Calculated properties

SOGGA predicts that Fe3CoNi [Cmcm] has a net spin moment of 1.9 μB per atom.